DFT results

## La2CuAu3Al4 (P-4m2, No. 115)
r2SCAN meta-GGA results
interband ε2 (3 eV): 7.4
interband ε2 (5 eV): 8.9